| Compound | Symmetry | Theory | Remark | Mixing energy relative to SnAu2InBi and SnAg2InBi in the P3m1 structure [meV/atom] |
|---|---|---|---|---|
| trigonal BiInAuAgSn | P3m1 | r2SCAN+D3(BJ)-ATM | doubtful: the cell and its end members may not have kept one structure | 82.61 |